Computed values

According to ωB97X-D3(BJ), gaseous TaPhF4 (name: tetrafluoro(phenyl)tantalum) has a largest F–Ta–F bond angle of 179 degrees.